HSE06 on r2SCAN+rVV10 geometries run on (La, H)-codoped ZrO2 in the antipolar Pbca structure (6.25% cation and 3.12% anion substitution, respectively), zero pressure, one Zr30La2O62H2 SQS (remark: not checked against measurements) finished: highest occupied state relative to that of the ferroelectric Pca2_1 phase (anion alignment) = -0.03 eV, conduction band edge relative to that of the polar Pca21 phase, with levels aligned at the anions = -0.16 eV
HSE06 on r2SCAN+rVV10 geometries run on HfO2 in the centrosymmetric orthorhombic Pbcn structure with aluminum substituting for 6.25% of the cations and hydrogen for 3.12% of the anions, zero pressure, one Hf30Al2O62H2 SQS (remark: not checked against measurements) finished: highest occupied state relative to that of the ferroelectric Pca2_1 phase (anion alignment) = -0.15 eV, conduction band edge relative to that of the polar Pca21 phase, with levels aligned at the anions = 0.24 eV
HSE06 on r2SCAN+rVV10 geometries run on HfO2 in the tetragonal P42/nmc phase with 3.12% strontium and 3.12% tungsten substitution on the cation sublattice, zero pressure, one Hf30SrWO64 SQS (remark: not checked against measurements; the tetragonal cell is distorted, and is tetragonal only on average) finished: highest occupied state relative to that of the ferroelectric Pca2_1 phase (anion alignment) = -0.15 eV, conduction band edge relative to that of the polar Pca21 phase, with levels aligned at the anions = 0.45 eV
HSE06 on r2SCAN+rVV10 geometries run on ZrO2:Zn,W (6.25 and 6.25 cat%, respectively) in the monoclinic P21/c phase, zero pressure, one Zr28Zn2W2O64 SQS (remark: not checked against measurements) finished: highest occupied state relative to that of the ferroelectric Pca2_1 phase (anion alignment) = -0.03 eV, conduction band edge relative to that of the polar Pca21 phase, with levels aligned at the anions = -0.04 eV